DFT results

At the rev-vdW-DF2 level, an ordered monolayer of the phosphonic acid C8H19O3P (R-PO(OH)2 → RPO3H* + ½ H2, R = octyl) on bare Cu(110) (3.19 molecules per nm², 2 per cell) (remark: this kind of calculation missed its lab check) shows a monolayer thickness d between the uppermost atoms of the uncoated substrate and of the molecules, neglecting H of 9.0 Å.
At the r2SCAN+rVV10 level, adsorption of O₂ on GaAs(100)-(2×2) with As–As dimers, each bonded to one H (molecularly adsorbed at 0.78 per nm²) (remark: not checked against measurements; a bond of the surface opens) shows an adsorption energy (negative if bound) of -1.20 eV.
At the r2SCAN+rVV10 level, a free-standing (01-11) film of 6 cation layers cut from hexagonal (P-3m1) La2O3 (indexed on a 3.9 × 3.9 × 6.1 Å cell, 2×1 cell, with 8 H2O taken up on each face per 55 Å² cell) (remark: not checked against measurements) shows a cation Bader charge averaged over cation layer 1 on both sides (layer 1 = outermost) of 2.16 e, a cation Bader charge averaged over cation layer 2 on both sides (layer 1 = outermost) of 2.10 e and a cation Bader charge averaged over cation layer 3 on both sides (layer 1 = outermost) of 2.09 e.
According to RPBE at r2SCAN's lattice, a pair made of magnesium replacing aluminum and the hydrogen interstitial (Mg_Al–Hᵢ) in wurtzite aluminum nitride (charge 0, Cs symmetry, local vibrational mode: the 2nd highest of 3, a bend or wag of H across its bond to N) has a harmonic frequency ω of 994 1/cm.
At the r²SCAN level, an O atom (bonded to 3 In and 1 Zn; 3.93 Å from the defect) at interstitial H (charge -1; as a hydroxyl; nearest metals Ga at 2.5 Å, In at 2.6 Å, In at 2.7 Å, Zn at 2.8 Å and In at 2.8 Å) in a-In–Ga–Zn–O with cation ratio In:Ga:Zn = 3:1:1 (remark: not checked against measurements; a learned potential made the glass; it may ionize in a larger cell; metals trap two of the electrons, and in HSE06 such forms are almost never as stable as charge +1; without the cell's charged background, about 0.2 eV higher per unit of positive charge; with the core hole its sign may differ) shows an initial-state contribution to the O 1s binding energy shift from the average over O atoms in the defect-free film of 0.10 eV and an O 1s binding energy shift without final-state effects, relative to the same atom in the absence of the defect of 0.24 eV.
At the r²SCAN level, an O atom (bonded to 4 Zn; 3.46 Å from the defect) at an O vacancy (charge +2; the missing O was bonded to 3 Zn; nearest metals Zn at 2.1 Å, Zn at 2.7 Å, Zn at 2.7 Å, Ga at 3.2 Å and Zn at 3.3 Å) in amorphous Ga-Zn mixed oxide with a molar Ga-to-Zn ratio of 1:2 (remark: such values missed their lab check; a learned potential made the glass; includes a lasting rearrangement of the glass) shows a ¹⁷O quadrupolar coupling constant C_Q of 5.83 MHz and an EFG asymmetry parameter η of 0.39.
According to r²SCAN, a pair made of fluorine replacing oxygen and a scandium monovacancy (F_O–V_Sc) in cubic scandium oxide (Ia3̄) (net charge -2, on the scandium lattice site with 6 Sc–O bonds of 2.12 Å) (remark: such values missed their lab check) has an O 1s binding energy shift relative to defect-free bulk in the initial-state approximation (single atom 3.5 Å from the defect centre) of -1.15 eV.
According to r²SCAN, rutile GeO₂ (P42/mnm) with Ti at 4.17% of the Ge positions and a dopant density of 1.5 × 10²¹ /cm³ (periodic array of neutral dopants, at the undoped r2SCAN lattice, site symmetry mmm) (remark: not checked against measurements) has an average Ti nearest-neighbor distance of 1.936 Å, a smallest first-neighbour distance around titanium of 1.928 Å, a maximum Ti–ligand bond length of 1.953 Å, a Ti off-centering distance of 0.00 Å and an average distance from the original host atom to its nearest neighbors before substitution of 1.888 Å.
According to DD-PBE0 on HSE06 geometries, Cd on Ga's site next to In on Ga's site in wurtzite GaN (P63mc) (charge 0, spin 1/2, about Cs symmetry) has a N↑ − N↓ summed over all Cd atoms of 0.04 electrons, a N↑ − N↓ summed over all Ga atoms of -0.03 electrons, a N↑ − N↓ summed over all In atoms of 0.00 electrons and a N↑ − N↓ summed over all N atoms of 0.98 electrons.
At the HSE level, a pair made of a phosphorus monovacancy and the hydrogen interstitial (V_P–Hᵢ) in zinc-blende gallium phosphide (F4̄3m) (charge +1, spin 1/2, about Cs symmetry, nucleus: Ga with 4 P at 2.36 to 2.38 Å, 3.87 Å from the atom with the most spin, mean of 2 alike) (remark: this charge is never the stable one; the isotropic part lacks core polarization) shows a principal value of A(⁶⁹Ga) closest to zero of 68.3 MHz, an intermediate-magnitude principal value of the ⁶⁹Ga hyperfine tensor of 69.6 MHz and a gallium-69 hyperfine parameter along the principal axis of strongest coupling of 79.6 MHz.
According to collision-limit rate theory on ωB97M-V//ωB97X-D3(BJ), InCl₃ + HN(CH₃)₂ → In(N(CH₃)₂)Cl₂ + HCl (protonolysis, gas phase) (remark: this method missed its lab check on rates; no saddle was found, and the real rate may be far lower; the pair may be trapped as a complex) has an upper bound on log10(reaction probability per collision) at 100 °C (high-pressure limit) of -12.9, an upper bound on log10(reaction probability per collision) at 200 °C (high-pressure limit) of -10.4, an upper bound on log10(reaction probability per collision) at 300 °C (high-pressure limit) of -8.7 and an upper bound on log10(reaction probability per collision) at 400 °C (high-pressure limit) of -7.6.
According to ωB97M-V/C-PCM//B3LYP-D4, Ti–O bond cleavage in Ti(OH)₂F-OTi(OH)₃ (a cluster model of TiO₂) by HF in aqueous solution (plus 3 explicit H2O, etchant conc. 1 M, route beginning with attachment of the incoming group to the metal) (remark: this method missed its lab check; the change with temperature is unreliable; the metal has fewer neighbors than in many solids, so may react far more easily than its film; the metal may hold too few waters; ωB97M-V's barriers on metals are below measured ones; forms with a further bridge, which can be much lower, were left out) has a log10 of the reaction rate per bond in 1/s from the Eyring equation at 80 °C with 1 M etchant of 3.4.
According to HSE, manganese replacing boron (Mn_B) in Al₇BN₈ (Cm) (atomically ordered alloy) has a distance between Mn and its nearest neighbor N in the -1 charge state of 2.08 Å and a manganese displacement from the lattice site in the -1 charge state of 0.09 Å.
At the r2SCAN+rVV10//rev-vdW-DF2 level, the CH₃CH₂OH* → CH₂CH₂OH* + H* step on an Ir(111) slab with 2.5 Me-amd per nm² already adsorbed (1.61 nm² cell, Me-amd: N,N'-dimethylacetamidinate) (remark: the same calculation in rev-vdW-DF2 missed its lab check on clean surfaces' barriers) shows a barrier height from the adsorbed reactant to the transition state of 0.95 eV and a reverse activation barrier from the separately adsorbed products of 1.01 eV.
According to HSE06 on r2SCAN geometries, an interstitial W solute atom in hydrogenated amorphous silicon carbonitride SiCN:H (39% H) (charge state 0, averaged over cells) (remark: not checked against measurements; the glass is a bond-switching model; charge or spin leaves the guest in some cells; an electronic state is unsure; a saddle is unconfirmed; a lower path may be missing) has a migration barrier over 10 Å from the lowest-energy site of 6.78 eV.
At the r2SCAN+rVV10 on r2SCAN geometries level, interstitially incorporated Mo in amorphous Hf₂Si₂O₅N₂ (energetically preferred site of each cell, arithmetic mean over cells) (remark: not checked against measurements; a learned potential made the glass) shows a trap level Et − Ev (5+/4+) of 0.17 eV, a trap level Et − Ev (4+/3+) of 0.55 eV, a trap level Et − Ev (3+/2+) of 1.49 eV and a trap level Et − Ev (2+/0) of 2.24 eV.
According to PBEsol + Kubo-Greenwood, randomly placed Ni vacancies in Ni3Al (Pm-3m) (12.0 per 100 lattice sites, or 16% of the Ni sites, begun with parallel moments, atoms at rest, averaged over directions) (remark: spin-orbit coupling, which is left out, would probably raise it; any ferromagnetism of this host is weak, and may not be real; a cell changed shape, which a film might not allow) has a single-spin-channel residual resistivity ρ0 (spin parallel to the initial magnetisation) of 130 uOhm cm and a spin-down residual resistivity (spin antiparallel to the initial moments) of 140 uOhm cm.
At the HSE06 on r2SCAN geometries level, a Ga atom (with a share of the trapped electrons; neighbours O at 1.89, 1.93 and 1.94 Å; nearest metal Zn at 2.68 Å; 1.66 Å from the defect) at an O vacancy holding one H (charge -1; as H on metal; the missing O was bonded to 1 In, 1 Ga and 2 Zn; nearest metals Ga at 1.7 Å, Zn at 1.9 Å, Zn at 1.9 Å, In at 2.6 Å and Ga at 3.2 Å) in a-In–Ga–Zn–O with cation ratio In:Ga:Zn = 4:2:3 (remark: such values missed their lab check; a learned potential made the glass; metals trap two of the electrons, and in HSE06 such forms are almost never as stable as charge +1) shows a gallium-71 quadrupolar coupling C_Q of -17.3 MHz and an EFG asymmetry parameter η of 0.60.
At the optB86b-vdW on r2SCAN geometries level, yttrium diffusion by exchange with a vacancy in purple plague (AuAl₂) (Fm3̄m) (replacing aluminum, with an aluminum-site vacancy as its partner) (remark: not checked against measurements; activation energies built on it missed their lab check) shows a barrier to long-range 3D migration of 1.04 eV and a highest saddle-point energy for solute jumps, relative to the most stable solute–vacancy pair of 0.03 eV.
At the HSE level, a pair made of carbon replacing oxygen and the lithium interstitial (C_O–Liᵢ) in beta-gallium oxide (charge 0, spin 1/2, on the O site with 4 Ga at a mean 2.01 Å, about C1 symmetry, nucleus: Ga with 5 O at 1.92 to 2.12 Å and 1 C at 2.23 Å, 2.23 Å from the atom with the most spin) (remark: this charge is never the stable one; the isotropic part lacks core polarization) shows a principal value of A(⁶⁹Ga) closest to zero of 284 MHz, an intermediate-magnitude principal value of the ⁶⁹Ga hyperfine tensor of 285 MHz and a gallium-69 hyperfine parameter along the principal axis of strongest coupling of 370 MHz.
According to RPBE//r2SCAN+rVV10, the reaction Ti(NMe2)4 → Ti(NMe2)3* + NMe2* (dissociative adsorption) on clean (0001) surface of Co (surface cell area 0.84 nm²) (remark: not checked against measurements) has a pre-reaction adsorption energy, negative when bound of 1.45 eV, a product energy referenced to the separated reactants of 1.49 eV and a product energy referenced to the separated reactants, at the energetically preferred site found of 1.24 eV.
According to ωB97M-V/SMD//B3LYP-D4 with 12 explicit outer waters, aqueous [SiO2(C9H6NO)(OH)]²⁻ (tetrahedral, singlet, ligand bound by 1 phenolic O; ligand, in any protonation state: 8-hydroxyquinolinate) has a Σq_IAO(outer H2O) of -0.76 e.
At the DD-RSH-CAM level, Cr on Y's site in YAG (Y3Al5O12) (Ia-3d) (remark: this method missed its lab check on levels) shows a 0–0 transition energy for hole capture starting from charge state -1 of 4.73 eV, an E_rel (h⁺ capture at q = -1) of 1.89 eV, a mean phonon energy ħω for hole capture at q = -1 of 51 meV, a lower bound on the Huang–Rhys factor S for hole capture in charge state -1 of 36.9, a classical energy barrier for hole capture by multiphonon emission at charge -1 of 1.07 eV and a peak emission energy Eem for hole capture at charge -1 (if radiative) of 2.84 eV.
At the r2SCAN + T-matrix level, lead replacing magnesium (Pb_Mg) in periclase (magnesium oxide) (net charge +2 e) (remark: not checked against measurements; the defect's scattering is probably a little low; a charged defect's resonance can depend on the cell's size) shows a lowest phonon scattering resonance frequency (sharp or broad) from phase-shift analysis of 3.7 THz.